Within PBEsol, B1 HfN is found to have a N(E) within ~0.4 eV of EF of 0.295 states/eV per atom.
Within GFN1-xTB (tight binding), As_S (next to 3 Mo) in Mo1 S4 Zr1 (No. 187) (1 in every 16 substituted) (remark: doubtful: it relaxed to a cell whose proportions differ from the given one's by over 8%) is found to have a N(E) within ~0.4 eV of EF of 0.573 states/eV per atom.
N2 Ta1 Zr1 (No. 187) was studied in PBEsol, where its N(E) within ~0.4 eV of EF equals 0.359 states/eV per atom.
Within PBE, Ba2 O6 Ru1 Sn1 (No. 225) (remark: doubtful) is found to have a N(E) within ~0.4 eV of EF of 0.372 states/eV per atom and a near-EF spin polarization of -69.79 %.
Within PBEsol, P_C (3-fold site) in C2 Mo1 Si1 (No. 186) (dopant: P, 25%) is found to have a N(E) within ~0.4 eV of EF of 0.512 states/eV per atom.
Within rev-vdW-DF2, S_Br in Br3 Ru1 (No. 193) (1 in every 18 substituted) (remark: doubtful: the average over energy may be far from the value at the Fermi level itself, and can even change the other way) is found to have a N(E) within ~0.4 eV of EF of 0.681 states/eV per atom.
Within PBEsol, an ultrathin sheet of Nb1 Se2 (with -0.75% equibiaxial strain applied in the sheet plane) (remark: doubtful) is found to have a N(E) within ~0.4 eV of EF of 0.705 states/eV per atom.
Within PBE, Al substituting for Ta in 1T-TaSe2 (P-3m1) (under -3% of biaxial strain in the (0001) plane, 11.1% Al) is found to have a N(E) within ~0.4 eV of EF of 0.476 states/eV per atom.